First-principles data

HSE06 with r2SCAN's spin-orbit shift predicts that a SnS/HfSeS heterobilayer has a calculated energy gap of HfSeS of 1.411 eV and a calculated energy gap of SnS of 2.126 eV.
HSE06 with r2SCAN's spin-orbit shift predicts that a ZrNCl/GeSe heterobilayer (remark: unreliable, as it has next to no gap) has a calculated energy gap of GeSe of 1.819 eV and a calculated energy gap of ZrNCl of 2.881 eV.
HSE06 with r2SCAN's spin-orbit shift predicts that a PtSeS/MoTeS heterobilayer has a calculated energy gap of MoTeS of 1.490 eV and a calculated energy gap of PtSeS of 2.111 eV.
HSE06 with r2SCAN's spin-orbit shift predicts that PtTeSe on ZrSe2 has a calculated energy gap of ZrSe$_{2}$ of 1.075 eV and a calculated energy gap of PtTeSe of 1.131 eV.
HSE06 with r2SCAN's spin-orbit shift predicts that a ZrNCl/MoS$_{2}$ heterobilayer has a calculated energy gap of MoS$_{2}$ of 2.074 eV and a calculated energy gap of ZrNCl of 2.881 eV.
HSE06 with r2SCAN's spin-orbit shift predicts that WSTe on PdS2 has a calculated energy gap of PdS$_{2}$ of 2.214 eV and a calculated energy gap of WSTe of 1.649 eV.
HSE06 with r2SCAN's spin-orbit shift predicts that a GaSe/HfSSe heterobilayer has a calculated energy gap of HfSSe of 1.411 eV and a calculated energy gap of GaSe of 2.983 eV.
HSE06 with r2SCAN's spin-orbit shift predicts that a PdS$_{2}$/ZrSeS heterobilayer has a calculated energy gap of ZrSeS of 1.376 eV and a calculated energy gap of PdS$_{2}$ of 2.214 eV.
HSE06 with r2SCAN's spin-orbit shift predicts that a SnS/MoSe$_{2}$ heterobilayer has a calculated energy gap of MoSe$_{2}$ of 1.795 eV and a calculated energy gap of SnS of 2.126 eV.
HSE06 with r2SCAN's spin-orbit shift predicts that a SnS/Sb$_{2}$Te$_{3}$ heterobilayer has a calculated energy gap of Sb$_{2}$Te$_{3}$ of 0.718 eV and a calculated energy gap of SnS of 2.126 eV.
HSE06 with r2SCAN's spin-orbit shift predicts that a Mo$_{0.5}$W$_{0.5}$S$_{2}$/MoS$_{2}$ heterobilayer has a calculated energy gap of MoS$_{2}$ of 2.074 eV and a calculated energy gap of Mo$_{0.5}$W$_{0.5}$S$_{2}$ of 2.051 eV.
HSE06 with r2SCAN's spin-orbit shift predicts that a ZrSe$_{2}$/WTe$_{2}$ heterobilayer (remark: unreliable, as it has next to no gap) has a calculated energy gap of WTe$_{2}$ of 1.139 eV and a calculated energy gap of ZrSe$_{2}$ of 1.075 eV.
HSE06 with r2SCAN's spin-orbit shift predicts that a MoSeTe/Mo$_{0.5}$W$_{0.5}$Te$_{2}$ heterobilayer has a calculated energy gap of Mo$_{0.5}$W$_{0.5}$Te$_{2}$ of 1.286 eV and a calculated energy gap of MoSeTe of 1.592 eV.
HSE06 with r2SCAN's spin-orbit shift gives SnSb2Te4 on Sb2Te2Se a calculated energy gap of Sb$_{2}$Te$_{2}$Se of 0.762 eV and a calculated energy gap of SnSb$_{2}$Te$_{4}$ of 0.585 eV.
HSE06 with r2SCAN's spin-orbit shift predicts that InSe on Mo0.5W0.5S2 has a calculated energy gap of Mo$_{0.5}$W$_{0.5}$S$_{2}$ of 2.051 eV and a calculated energy gap of InSe of 2.388 eV.
HSE06 with r2SCAN's spin-orbit shift predicts that WS2 on WSi2N4 has a calculated energy gap of WSi$_{2}$N$_{4}$ of 2.730 eV and a calculated energy gap of WS$_{2}$ of 2.044 eV.
HSE06 with r2SCAN's spin-orbit shift predicts that SbI3 on In2Se3-tet has a calculated energy gap of In$_{2}$Se$_{3}$-tet of 1.504 eV and a calculated energy gap of SbI$_{3}$ of 2.416 eV.
HSE06 with r2SCAN's spin-orbit shift predicts that Sb2Te2Se on BiI3 has a calculated energy gap of BiI$_{3}$ of 2.164 eV and a calculated energy gap of Sb$_{2}$Te$_{2}$Se of 0.762 eV.
HSE06 with r2SCAN's spin-orbit shift gives a GaS/GaTe heterobilayer a calculated energy gap of GaTe of 2.105 eV and a calculated energy gap of GaS of 3.297 eV.
HSE06 with r2SCAN's spin-orbit shift predicts that WS2 on HgI2 has a calculated energy gap of HgI$_{2}$ of 2.560 eV and a calculated energy gap of WS$_{2}$ of 2.044 eV.
HSE06 with r2SCAN's spin-orbit shift gives a WSeS/MoTe$_{2}$ heterobilayer a calculated energy gap of MoTe$_{2}$ of 1.367 eV and a calculated energy gap of WSeS of 1.904 eV.
HSE06 with r2SCAN's spin-orbit shift predicts that a PtTe$_{2}$/Mo$_{0.75}$W$_{0.25}$Se$_{2}$ heterobilayer has a calculated energy gap of Mo$_{0.75}$W$_{0.25}$Se$_{2}$ of 1.776 eV and a calculated energy gap of PtTe$_{2}$ of 0.646 eV.
HSE06 with r2SCAN's spin-orbit shift gives a CdI$_{2}$/Cu$_{2}$WS$_{4}$ heterobilayer a calculated energy gap of Cu$_{2}$WS$_{4}$ of 2.485 eV and a calculated energy gap of CdI$_{2}$ of 3.116 eV.
HSE06 with r2SCAN's spin-orbit shift gives a BiOBr/SnSe$_{2}$ heterobilayer a calculated energy gap of SnSe$_{2}$ of 1.452 eV and a calculated energy gap of BiOBr of 3.083 eV.